DFT results

crystal	symmetry	system	functional	remark	result
beta-gallium oxide	-	germanium–oxygen complex (Ge(Ga)–Oᵢ), net charge 0, electron spin 1/2, host Ga site with 4 bonds to O averaging 1.84 Å, symmetry close to C1	HSE06 hybrid DFT	this charge is never the stable one	sum of Ga atomic spin populations -0.01 electrons; sum of Ge atomic spin populations 0.00 electrons; sum of O atomic spin populations 1.01 electrons
wurtzite GaN	P63mc	Li on Ga's site next to Si on Ga's site, charge 0, spin 1/2, about Cs symmetry	HSE06 hybrid DFT	-	sum of Ga atomic spin populations -0.02 electrons; sum of Li atomic spin populations 0.02 electrons; sum of N atomic spin populations 1.00 electrons; sum of Si atomic spin populations 0.00 electrons